Calculated properties

At the HSE06 on r2SCAN geometries level, an O atom (bonded to 3 In and 1 Ga; 3.22 Å from the defect) at interstitial H (charge +1; as a hydroxyl; nearest metals In at 2.7 Å, Zn at 2.8 Å, In at 2.8 Å, In at 3.1 Å and In at 3.1 Å) in amorphous phase of InGaZnO4 (270 K/ps quench) (remark: such values missed their lab check; a learned potential made the glass; includes a lasting rearrangement of the glass) shows an oxygen-17 quadrupolar coupling C_Q of -3.37 MHz.

According to r2SCAN, an O atom (bonded to 1 In and 3 Zn; 3.99 Å from the defect) at an O vacancy (charge +2; the missing O was bonded to 1 In, 1 Ga and 1 Zn; nearest metals Ga at 1.9 Å, In at 2.1 Å, Zn at 2.3 Å, Zn at 3.2 Å and Zn at 3.3 Å) in a-In–Ga–Zn–O with cation ratio In:Ga:Zn = 1:1:4 (remark: such values missed their lab check; a learned potential made the glass; includes a lasting rearrangement of the glass) has an oxygen-17 quadrupolar coupling C_Q of 3.10 MHz and an asymmetry parameter of the nuclear quadrupole interaction of 0.26.

At the HSE06 on r2SCAN geometries level, an O atom (bonded to 3 In and 1 Zn; 3.24 Å from the defect) at interstitial H (charge -1; as a hydroxyl; nearest metals Ga at 2.4 Å, In at 2.5 Å, In at 2.6 Å, Zn at 2.7 Å and In at 3.0 Å) in a-In–Ga–Zn–O with cation ratio In:Ga:Zn = 2:1:1 (remark: such values missed their lab check; a learned potential made the glass; it may ionize in a larger cell; metals trap two of the electrons, and in HSE06 such forms are almost never as stable as charge +1) shows an oxygen-17 quadrupolar coupling C_Q of 1.93 MHz.

According to r2SCAN, an O atom (bonded to 2 In and 1 Ga; 2.64 Å from the defect) at interstitial H (charge +1; as a hydroxyl; nearest metals Zn at 2.4 Å, Zn at 2.5 Å, Ga at 2.6 Å, In at 2.7 Å and In at 2.8 Å) in a-In–Ga–Zn–O with cation ratio In:Ga:Zn = 4:2:3 (remark: such values missed their lab check; a learned potential made the glass) has an oxygen-17 quadrupolar coupling C_Q of 4.99 MHz and an asymmetry parameter of the nuclear quadrupole interaction of 0.27.

At the HSE06 on r2SCAN geometries level, an O atom (neighbours Zn at 2.02 Å (which has 3 O), Zn at 2.03 Å (5 O), In at 2.06 Å (5 O), In at 2.15 Å (5 O); 2.67 Å from the defect) at an O vacancy (charge 0; the missing O was bonded to 3 In and 1 Zn; nearest metals Zn at 1.8 Å, In at 2.0 Å, In at 2.5 Å, In at 2.7 Å and Zn at 2.8 Å) in amorphous In-Zn oxide (In:Zn = 1:1) (remark: such values missed their lab check; a learned potential made the glass) shows an oxygen-17 quadrupolar coupling C_Q of -2.65 MHz and an asymmetry parameter of the nuclear quadrupole interaction of 0.87.

At the HSE06 on r2SCAN geometries level, an O atom (bonded to 4 Zn; 3.16 Å from the defect) at an O vacancy (charge +2; the missing O was bonded to 1 Ga and 2 Zn; nearest metals Zn at 2.3 Å, Zn at 2.6 Å, Zn at 2.7 Å, Zn at 2.7 Å and Ga at 3.1 Å) in amorphous GaZnO_x (Ga/Zn = 1/5) (remark: such values missed their lab check; a learned potential made the glass; includes a lasting rearrangement of the glass) shows an oxygen-17 quadrupolar coupling C_Q of -2.69 MHz.

At the LAK on r2SCAN geometries level, an O atom (bonded to 2 Ga and 2 Zn at 1.88 to 2.19 Å) in a-In–Ga–Zn–O with cation ratio In:Ga:Zn = 1:3:6 (sample 3, generated by quenching, no defect introduced) (remark: such values missed their lab check; a learned potential made the glass) shows an oxygen-17 quadrupolar coupling C_Q of 1.71 MHz.

According to r2SCAN with semicore states, an O atom (bonded to 1 In and 2 Ga at 1.84 to 2.23 Å) in amorphous InGaO_x (In/Ga = 1/2) (sample 2, generated by quenching, no defect introduced) (remark: such values missed their lab check; a learned potential made the glass) has an oxygen-17 quadrupolar coupling C_Q of 4.36 MHz.

At the r2SCAN level, an O atom (bonded to 1 In and 4 Zn at 2.00 to 2.47 Å) in amorphous InZnO_x (In/Zn = 1/3) (sample 3, generated by quenching, no defect introduced) (remark: such values missed their lab check; a learned potential made the glass) shows an oxygen-17 quadrupolar coupling C_Q of 1.84 MHz and an asymmetry parameter of the nuclear quadrupole interaction of 0.68.

According to r2SCAN, an O atom (bonded to 2 Ga and 1 Zn; 2.84 Å from the defect) at interstitial H (charge +1; as a hydroxyl; nearest metals Zn at 2.2 Å, Zn at 2.4 Å, Ga at 2.4 Å, Zn at 2.5 Å and Zn at 2.5 Å) in a-In–Ga–Zn–O with cation ratio In:Ga:Zn = 1:3:2 (remark: such values missed their lab check; a learned potential made the glass) has an oxygen-17 quadrupolar coupling C_Q of 4.50 MHz and an asymmetry parameter of the nuclear quadrupole interaction of 0.42.

According to r2SCAN, an O atom (bonded to 2 Ga and 1 Zn; 3.72 Å from the defect) (the lower in coupling of 2 such) at interstitial H (charge +1; as a hydroxyl; nearest metals Zn at 2.4 Å, Zn at 2.6 Å, Zn at 2.9 Å, In at 2.9 Å and In at 3.4 Å) in a-In–Ga–Zn–O with cation ratio In:Ga:Zn = 1:1:2 (remark: such values missed their lab check; a learned potential made the glass) has an oxygen-17 quadrupolar coupling C_Q of 4.04 MHz and an asymmetry parameter of the nuclear quadrupole interaction of 0.27.

According to HSE06 on r2SCAN geometries, an O atom (of a hydroxyl; neighbours Ga at 2.15 Å (which has 5 O), In at 2.19 Å (6 O), In at 2.27 Å (3 O); H at 0.969 Å; 0.97 Å from the defect) at interstitial H (charge -1; as a hydroxyl; nearest metals In at 2.6 Å, Ga at 2.6 Å, In at 2.6 Å, Ga at 2.9 Å and Ga at 3.3 Å) in a-In–Ga–Zn–O with cation ratio In:Ga:Zn = 1:2:1 (remark: such values missed their lab check; a learned potential made the glass; metals trap two of the electrons, and in HSE06 such forms are almost never as stable as charge +1; includes a lasting rearrangement of the glass) has an oxygen-17 quadrupolar coupling C_Q of -5.75 MHz and an asymmetry parameter of the nuclear quadrupole interaction of 0.26.

According to r2SCAN with semicore states, an O atom (bonded to 3 In at 2.01 to 2.14 Å) in amorphous In-Ga-Zn oxide (In:Ga:Zn = 10:1:1) (defect-free, quenched sample 4) (remark: such values missed their lab check; a learned potential made the glass) has an oxygen-17 quadrupolar coupling C_Q of 3.80 MHz.

According to r2SCAN, an O atom (bonded to 3 Ga; 3.53 Å from the defect) at an O vacancy (charge 0; the missing O was bonded to 3 Ga; nearest metals Ga at 1.5 Å, Ga at 1.6 Å, Ga at 2.5 Å, Ga at 3.3 Å and Ga at 3.3 Å) in amorphous Ga2O3 (a-Ga2O3) (remark: such values missed their lab check; a learned potential made the glass) has an oxygen-17 quadrupolar coupling C_Q of -5.26 MHz and an asymmetry parameter of the nuclear quadrupole interaction of 0.70.

At the r2SCAN level, an O atom (bonded to 2 In and 1 Ga; 2.95 Å from the defect) at an O vacancy (charge 0; the missing O was bonded to 2 In and 1 Ga; nearest metals Ga at 1.5 Å, In at 1.7 Å, In at 2.7 Å, Ga at 3.1 Å and Ga at 3.2 Å) in amorphous InGaO_x (In/Ga = 1/1) (remark: such values missed their lab check; a learned potential made the glass) shows an oxygen-17 quadrupolar coupling C_Q of 5.36 MHz and an asymmetry parameter of the nuclear quadrupole interaction of 0.08.

According to HSE06 on r2SCAN geometries, an O atom (bonded to 4 In; 2.76 Å from the defect) at an O vacancy holding two H (charge 0; as two H on metals; the missing O was bonded to 4 In; nearest metals In at 2.2 Å, In at 2.2 Å, In at 2.2 Å, In at 2.3 Å and In at 3.7 Å) in a-In–Ga–Zn–O with cation ratio In:Ga:Zn = 4:1:1 (remark: such values missed their lab check; a learned potential made the glass; includes a lasting rearrangement of the glass) has an oxygen-17 quadrupolar coupling C_Q of -2.91 MHz.

At the HSE06 on r2SCAN geometries level, an O atom (bonded to 3 In and 1 Zn at 2.01 to 2.31 Å) in a-In–Ga–Zn–O with cation ratio In:Ga:Zn = 3:1:2 (sample 1, generated by quenching, no defect introduced) (remark: such values missed their lab check; a learned potential made the glass) shows an oxygen-17 quadrupolar coupling C_Q of -2.49 MHz.

At the r2SCAN level, an O atom (bonded to 2 In and 2 Ga; 3.66 Å from the defect) at an O vacancy (charge +2; the missing O was bonded to 3 Ga; nearest metals Ga at 2.0 Å, Ga at 2.1 Å, Ga at 2.5 Å, In at 3.0 Å and Ga at 3.3 Å) in amorphous InGaO_x (In/Ga = 1/5) (remark: such values missed their lab check; a learned potential made the glass) shows an oxygen-17 quadrupolar coupling C_Q of 1.90 MHz and an asymmetry parameter of the nuclear quadrupole interaction of 0.66.